{"formula": "hexagonal close-packed lutetium", "xc": "r2SCAN", "unscreened plasma energy of free electrons [eV]": 3.62, "least unscreened plasma energy over polarisations [eV]": 3.35, "lowest plasmon [eV]": 13.21, "sunlight absorbed by an opaque piece [%]": 48, "daylight through a 10 nm film [%]": 24, "width of hyperbolic range [eV]": 0.00}
{"formula": "InAsSe3", "sg": "C2/m", "xc": "r2SCAN+rVV10", "bulk modulus [GPa]": 20}
{"formula": "kröhnkite (Na2Cu(SO4)2·2H2O)", "xc": "r2SCAN", "bulk over shear modulus": 1.79, "longitudinal sound speed [km/s]": 5.21, "transverse sound speed [km/s]": 2.95, "mean sound speed [km/s]": 3.28, "Debye temperature [K]": 453, "minimum lattice thermal conductivity [W/(m K)]": 1.3}
{"formula": "K3DyBi2Se6", "sg": "C2/m, monoclinic", "xc": "r2SCAN+rVV10", "nearest neighbours (Dy–Se) [Å]": 2.88, "nearest neighbours (Bi–Se) [Å]": 2.95, "nearest neighbours (K–Se) [Å]": 3.26}
{"formula": "FeC6N2H4Br2", "sg": "Pmc21", "xc": "HSE06", "calculated band gap [eV]": 2.3}
{"formula": "Rh3PdGa4", "sg": "Pmmm", "xc": "r2SCAN", "electrons per atom (filled shells, Rh 4d)": 8.4, "band centre from the Fermi level (filled shells, Rh 4d) [eV]": -3.11, "electrons per atom (filled shells, Pd 4d)": 9.3, "band centre from the Fermi level (filled shells, Pd 4d) [eV]": -4.06, "electrons per atom (filled shells, Ga 4s)": 1.0, "band centre from the Fermi level (filled shells, Ga 4s) [eV]": -8.14}
{"formula": "NiBi3Te", "sg": "P21/m, monoclinic", "xc": "r2SCAN+rVV10", "permittivity at 633 nm (ε1)": 6.3, "permittivity at 633 nm (ε2)": 26}
{"formula": "monoclinic Cu2SiS3", "xc": "r2SCAN", "gap slope with pressure [meV/GPa]": 65.0, "calculated gap slope with log volume [eV]": -5.76, "calculated least direct gap slope with log volume [eV]": -5.76, "hydrostatic bulk modulus [GPa]": 88.6}